DFT results

| compound | space group | case | functional | remark | result | experiment |
|---|---|---|---|---|---|---|
| α-GeTe | R3m | Fe substituting for Ge, 12.5% Fe | hybrid DFT (HSE06) | doubtful | calculated widest gap near the Fermi level 0.387 eV | undoped GeTe (R3m): optical gap 0.5 eV |
| chalcopyrite CdSiAs2 | I-42d | Pd substituting for Cd, 1 in 10 | hybrid DFT (HSE06) | - | substitution energy 0.60 eV | - |
| Sc2V2O7 | C2/m, #12 | (010) surface plane, 8.9 Å thick | DFT-PBEsol | - | ionization energy 3.38 eV | - |
| trinickel silicide | Pm-3m, #221 | vanadium substitutional on Ni, on 1 of 24 sublattice sites | DFT-PBEsol | - | density of states within about 0.4 eV of the Fermi level 0.654 states/eV per atom; spin polarisation near the Fermi level 0.68 %; net spin moment of the cell 1.106 μB; largest spin moment on one atom 0.463 μB | - |
| MgAc2O4 | I4/mmm, #139 | V(Mg) (q = 0) center, 35-atom simulation cell, with respect to the elemental phases | DFT-PBEsol | - | defect formation energy 7.95 eV | - |
| W2Mo3S2Se8 | Cm, #8 | nanosheet, 2-layer slab | r2SCAN+D3(BJ) | - | cleavage energy 0.47 J/m2 | - |
| In2GaAlAs4 | P3m1 | Zn substituting for Al, 1 in 4 | DFT (r2SCAN) | - | substitution energy 1.06 eV | - |
| alpha-TeVO4 | P21/c | (001) surface, 12.1 Å film | DFT (r2SCAN) | - | ionization energy 5.23 eV | - |